barium disilicate (BaSi2O5) (space group C2/c, #15), O-site vacancy (VO), 4e site at (0, 0.77, 0.25), most favorable growth conditions for the defect
functional: r2SCAN with HSE06 band edges
remark: further charges may be stable
formation energy for E_F in the middle of the band gap: 0.30 eV

Ag2MgGeS4 (space group Pmn2_1, #31)
functional: r²SCAN
V/N: 22.4 Å³/atom

ZnBr2 (space group I41/acd), Li on Zn's site, in the growth that favours it most
functional: r2SCAN+rVV10 with HSE06 band edges
remark: further charges may be stable
formation energy for E_F in the middle of the band gap: 0.82 eV

(100)-oriented YHfRh2 surface (space group P4/mmm, #123), top layer half a plane of Rh, then YHf
functional: r²SCAN
specific surface energy: 1.84 J m⁻²

α-germanium monotelluride, substitutional Re on the Ge site (ReGe)
functional: r2SCAN+rVV10 with HSE06 band edges
ZPL (e⁻ capture at q = +1): 0.44 eV
relaxation energy E_rel (electron capture, initial charge +1): 0.08 eV
peak emission energy E_em for electron capture at charge +1 (if radiative): 0.36 eV
emission linewidth at 300 K for electron capture by the +1 charge state: 0.15 eV

(100)-oriented ScMgCo4 surface (space group F-43m, #216), top layer Mg, then 2 Co
functional: r²SCAN
work function: 3.72 eV

Nb2MoO8 (space group P1, #1), substitutional Fe on the Nb site (FeNb), at (0.37, 0.13, 0.26), Wyckoff 1a
functional: HSE06
remark: further charges may be stable
ε(+1/-1) − E_v: 0.64 eV
E_c − ε(+1/-1): 2.65 eV
ε(-1/-2) − E_v: 1.37 eV
E_c − ε(-1/-2): 1.92 eV

(100)-oriented Zr2Ga surface (space group I4/mcm, #140), top layer half a plane of Ga, then Zr
functional: r²SCAN
specific surface energy: 2.09 J m⁻²